[rev-vdW-DF2] decomposition of surface-bound RuH₂ to surface-bound RuH and hydrogen adatom on Ru(0001) (remark: this method missed its lab check): energy barrier for the surface reaction from the adsorbed initial state = 0.12 eV
[r²SCAN+rVV10//rev-vdW-DF2] the reaction SiOC(CH3)(CHC(CH3)(O))* → acac* + Si* on Mo(321), acac: acetylacetonate (remark: the same calculation in rev-vdW-DF2 missed its lab check): energy barrier for the surface reaction from the adsorbed initial state = 0.05 eV